DFT results

1. monoclinic ZrO2 (P21/c), La on Zr's site next to a vacancy of O, charge +2, spin 1/2, on the O site with 3 Zr at a mean 2.09 Å, about C1 symmetry, nucleus: La with 7 O at 2.24 to 3.00 Å, part of the defect, 3.29 Å from the atom with the most spin: DD-PBE0 on HSE06 geometries (remark: the isotropic part lacks core polarization) isotropic part of the ¹³⁹La hyperfine tensor -6.75 MHz, lanthanum-139 axial hyperfine parameter b (with A∥ = a + 2b) 0.70 MHz
2. hexagonal La2O3 (P-3m1), Sr on La's site next to a vacancy of O, charge 0, spin 1/2, on the O site with 6 La at a mean 2.73 Å, about Cs symmetry, nucleus: La with 7 O at 2.35 to 2.73 Å, 5.52 Å from the atom with the most spin: PBEsol on HSE06 geometries (remark: the isotropic part lacks core polarization) isotropic part of the ¹³⁹La hyperfine tensor 13.0 MHz, lanthanum-139 axial hyperfine parameter b (with A∥ = a + 2b) 0.15 MHz
3. HfSiO4 (I41/amd), La on Hf's site next to a vacancy of O, charge +2, spin 1/2, about C1 symmetry, nucleus: La with 7 O at 2.28 to 2.44 Å, part of the defect, 4.83 Å from the atom with the most spin: DD-PBE0 on HSE06 geometries (remark: the defect's images may have set the spin's place; the isotropic part lacks core polarization) isotropic part of the ¹³⁹La hyperfine tensor 13.5 MHz, lanthanum-139 axial hyperfine parameter b (with A∥ = a + 2b) 7.85 MHz
4. HfZrO4 (HZO) (Pc), La atom occupying a Zr lattice site neighboring a C atom occupying an O lattice site, polar orthorhombic phase, Hf and Zr in alternate (001) planes, charge 0, spin 1/2, on the O site with 1 Hf and 2 Zr at a mean 2.11 Å, about C1 symmetry, nucleus: La with 7 O at 2.33 to 2.97 Å and 1 C at 2.53 Å, part of the defect, 2.53 Å from the atom with the most spin: PBEsol on HSE06 geometries (remark: the isotropic part lacks core polarization) isotropic part of the ¹³⁹La hyperfine tensor -27.3 MHz, lanthanum-139 axial hyperfine parameter b (with A∥ = a + 2b) 7.49 MHz